Computed values

| crystal | symmetry | case | functional | remark | result | lab value |
|---|---|---|---|---|---|---|
| CaCoNiGe2 | I-4m2 | -2% (001) biaxial strain | DFT-LDA | - | density of states within about 0.2 eV of the Fermi level 0.723 states/eV per atom; largest spin moment on one atom 0.000 μB; mean in-plane stress, positive in tension -2.825 GPa | - |
| Mg2MnAs2O8 | P-1 | - | r²SCAN | doubtful: it includes the strain energy of another functional's geometry | formation energy -2.1 eV/atom | - |
| TaNiGa | Cmcm | - | HSE | doubtful: it includes the strain energy of another functional's geometry | formation energy -0.3 eV/atom | - |
| Ti8Co3Ag | P4/mmm | - | EAM (force field) | without LO-TO splitting | highest zone-center phonon frequency 293 cm-1 | - |
| ordered ZnS0.5Se0.5 | Cm | -1% uniaxial strain parallel to [100] | r²SCAN | - | lattice constant a 14.33 Å; lattice constant b 3.913 Å; lattice constant c 6.749 Å; density 4.773 g/cm³; mean distance to the nearest neighbour 2.364 Å; shortest distance from S to its first shell of neighbours 2.331 Å | - |
| Sn2STe | Amm2 | - | SCAN+rVV10 | - | onset of strong absorption (10 per μm) 0.728 eV; reflectance at 589 nm 56.02 %; refractive index at 589 nm 3.521; extinction coefficient at 589 nm 3.403; refractive index at 193 nm 0.912; extinction coefficient at 193 nm 1.872 | - |
| Co4Cu3 | I4/mmm | -3% uniaxial strain along [100] | GGA-PBEsol | - | density of states within about 0.2 eV of the Fermi level 1.020 states/eV per atom; spin polarisation near the Fermi level -63.02 %; largest spin moment on one atom 1.516 μB; energy relative to the unstrained cell 6.314 meV/atom; uniaxial stress, positive in tension -6.117 GPa | - |
| LiNb13O33 | C2/m | - | AM05 | - | calculated band gap 1.9 eV | - |
| AlVO3 | C2/m | 120° spiral magnetic order | HSE | - | net magnetic moment 0.0 μB/atom | - |
| C2H9N4O4P | Cc | - | r²SCAN+D3(BJ) | doubtful: it includes the strain energy of another functional's geometry | formation energy -0.8 eV/atom | - |
| Li2SnGeO4 | Cm | - | GGA-PBEsol | - | mean distance from the O site to its first shell of neighbours 1.992 Å | - |
| Sb2S2Se | R3m | - | r²SCAN+D3(BJ) | - | hole mass (harmonic mean over directions) 0.579 m_e; shear modulus (Hill average) 23.04 GPa; Young's modulus (Hill average) 57.30 GPa; elastic constant C11 100.1 GPa; elastic constant C12 29.28 GPa | - |
| RbLaSe2 | R-3m | - | r²SCAN | - | elastic constant C13 20.55 GPa; elastic constant C33 52.67 GPa; elastic constant C44 20.37 GPa; Poisson's ratio (Hill average) 0.253; longitudinal speed of sound in a polycrystal 3.648 km/s; transverse speed of sound in a polycrystal 2.097 km/s | - |
| magnesium tetraboride (MgB4) | Pnma | - | mBJ | - | mean electron effective mass 0.47 m_e | - |
| Al5InSb2As4 | P3m1 | - | r²SCAN | - | hole mass (harmonic mean over directions) 0.225 m_e; median energy of the optical transitions 4.334 eV | - |
| alpha-tantalum hemicarbide | P-3m1 | - | TASK | - | reflectance at 589 nm 50.36 %; refractive index at 589 nm 3.520; extinction coefficient at 589 nm 2.817; refractive index at 193 nm 2.198; extinction coefficient at 193 nm 2.092 | - |
| NaBaZnBi | F-43m | on the lattice of NaBaHgBi | HSE | - | mean distance to the nearest neighbour 3.532 Å; mean distance from the Zn site to its 8 nearest neighbours 3.532 Å | - |
| TaMoSi2C4 | P3m1 | P3m1 chemical order, 10% hetero-pairs | optB88-vdW | - | density of states within about 0.4 eV of the Fermi level 0.382 states/eV per atom | - |
| In2BiSe | R-3m | - | GGA-PBEsol | doubtful | energy relative to the C2/m order 21.20 meV/atom | - |
| Ge2HfSiO8 | Pmmm | - | GGA-PBEsol | - | volume 10 Å³/atom | - |
| NaLaHf2O6 | R3 | - | optB88-vdW | - | mean electron effective mass 0.95 m_e | - |
| ordered W0.25Mo0.75Se2 | P-6m2 | biaxially strained by -3% in the (0001) plane, cell otherwise fixed | rev-vdW-DF2 | - | energy relative to the unstrained cell 27.81 meV/atom; mean in-plane stress, positive in tension -7.564 GPa | - |
| Ta8W | I4/mmm | shear strain of +3.6% between the [100] and [001] directions | GGA-PBEsol | - | calculated band gap 0.0 eV | - |
| MnP-type PdSn | - | +1.6% uniaxial strain parallel to [010] | SOGGA | - | calculated band gap 0.0 eV | unstrained PdSn (B31, Pnma): band gap = 0 eV (a metal, no gap) |
| TiNbCo5Al | Pmm2 | - | HSE | - | volume 12 Å³/atom | - |
| Pd12NiSn3 | P4/mmm | - | MACE-MPA-0 (machine-learned potential) | - | bulk modulus 146 GPa | - |
| Mn5Pd | Amm2 | - | SevenNet-0 (machine-learned potential) | - | formation energy 0.1 eV/atom | - |
| K2CdSnI6 | R3 | +2% (0001) biaxial strain | HSE | - | lattice constant a 8.573 Å; lattice constant c 20.65 Å; density 4.058 g/cm³; mean distance to the nearest neighbour 3.153 Å; shortest distance from Cd to its first shell of neighbours 2.964 Å; longest distance from Cd to its first shell of neighbours 3.125 Å | - |
| B2 MnPd | Pm-3m | - | PBEsol+DMFT | not the ground state | calculated band gap 0.0 eV | MnPd (P4/mmm): band gap = 0 eV (metallic, no gap) |
| Cd7Al | Fm-3m | - | GGA-PBEsol | without LO-TO splitting | highest zone-center phonon frequency 194 cm-1 | - |
| Ti5MnRh4 | P4/mmm | - | TM | - | calculated band gap 0.0 eV | - |
| Cu2HPSe4 | P1 | - | TASK | - | mean electron effective mass 0.42 m_e | - |